First-principles data

| compound | symmetry | case | theory | result |
|---|---|---|---|---|
| Mo2Se2TeS | - | sheet, +0.75% biaxial strain in its plane | DFT-PBE | E_strain 1.410 meV atom⁻¹; mean in-plane stress (σxx + σyy)/2 (negative in compression) 0.898 N/m |
| ScAlSi2O7 | C2 | -1.5% biaxial strain in the (100) plane | rigid-ion Morse (force field) | E_strain 4.090 meV atom⁻¹; direction-averaged in-plane stress σip (positive for tension) -3.974 GPa |
| orthorhombic MgZnO₂ | Pmmn | biaxial ε∥ = -2%, (010) plane | PET-OMat-S (machine-learned potential) | E_strain 6.325 meV atom⁻¹; direction-averaged in-plane stress σip (positive for tension) -5.386 GPa |
| ferroelectric orthorhombic HfO₂ | - | uniaxial ε_[010] = +1.6%, ε⊥ = 0 | PET-MAD-S 1.6+D3(BJ) (machine-learned potential) | E_strain 3.690 meV atom⁻¹; uniaxial stress (+ tensile, − compressive) 6.728 GPa |
| WSSe | - | two-dimensional crystal, +0.75% in-plane biaxial strain | MS2 | E_strain 1.672 meV atom⁻¹; mean in-plane stress (σxx + σyy)/2 (negative in compression) 1.246 N/m |
| trigonal CdZnO₂ | P3m1 | biaxial ε∥ = -2.4%, (0001) plane | DFT-PBEsol | E_strain 7.884 meV atom⁻¹; direction-averaged in-plane stress σip (positive for tension) -3.576 GPa |
| orthorhombic YAlO₃ | Imma | ε_[001] = -0.75%, uniaxial | DFT-PBEsol | E_strain 0.691 meV atom⁻¹; uniaxial stress (+ tensile, − compressive) -2.757 GPa |
| KO3Cl | Pnma | +4.5% shear strain between [001] and [100] | SevenNet-0 (machine-learned potential) | E_strain 0.756 meV atom⁻¹; shear stress τ 0.289 GPa |